| formula | symmetry | case | method | remark | result |
|---|---|---|---|---|---|
| defect chalcopyrite CdAl₂Te₄ | - | - | GLLB-SC | - | effective mass of electrons 0.32 m0 |
| LiAlS2 | R-3m | - | PBEsol | - | lowest zone-centre optic mode frequency (negative when imaginary) -155.2 cm-1; average electronic part of the relative permittivity 5.123; directionally averaged long-wavelength refractive index 2.263; signed birefringence (nε − nω) -0.317 |
| Ir2AgZn3 | Cmmm | - | SOGGA | - | lowest zone-centre optic mode frequency (negative when imaginary) 54.57 cm-1 |
| In₂GaAlSe₄ | C2, monoclinic | - | LDA | - | lowest zone-centre optic mode frequency (negative when imaginary) 29.70 cm-1 |
| Zn₆SnO₈ | Fm3̄m, cubic | - | PET-OMAD-S (machine-learned potential) | - | incompressibility 148 GPa |
| GeO2 | Fm-3m | - | RPA@r2SCAN | - | energy relative to the Pa3̄ phase 548.5 meV per atom |
| ZnIn₂SeS₃ | Cm, monoclinic | - | r²SCAN | - | V/N 25.1 Å³/atom |
| MoZr₂C₃ | P3m1, trigonal | - | MS2 | doubtful: it includes the strain energy of another functional's geometry | formation energy from the elements 0.04 eV per atom |
| ScTi₂PdN | I4/mcm, tetragonal | - | r²SCAN | - | V/N 14.5 Å³/atom |
| B₅N₄P | I4̄, tetragonal | +2.4% [001] uniaxial strain, lateral dimensions fixed | HSE06 | - | calculated minimum direct band gap 4.731 eV |
| GaAl₄PAs₄ | Imm2, orthorhombic | - | PET-MAD-S 1.6 (machine-learned potential) | - | formation energy from the elements -0.60 eV per atom |
| AlB₃As₄ | R3m, rhombohedral | - | AM05 | - | V/N 15.7 Å³/atom |
| Al4PAs3 | P-4m2 | - | PET-MAD-S 1.6+D3(BJ) (machine-learned potential) | - | elastic tensor component C44 55.19 GPa; polycrystalline Poisson's ratio ν (Hill average) 0.258; Vickers hardness HV from an empirical formula 6.319 GPa; longitudinal sound velocity vl (polycrystalline) 6.113 km s⁻¹; transverse acoustic velocity vT in polycrystalline form 3.491 km s⁻¹; Debye temperature derived from elastic moduli 412.3 K |
| HfZr3O8 | P2/m | - | GAM | - | incompressibility 191 GPa |
| aluminum diboride | P6/mmm, hexagonal | -1% uniaxial deformation along [0001] | LDA | - | electronic density of states near the Fermi level (within about 0.2 eV) 0.118 states/eV per atom; strain energy 1.156 meV per atom; uniaxial normal stress (compression negative) -4.559 GPa |
| BaLaIn₄ | P6/mmm, hexagonal | - | HSE06 | doubtful: it relaxed to a cell whose proportions differ from the given one's by over 8% | formation energy from the elements -0.56 eV per atom |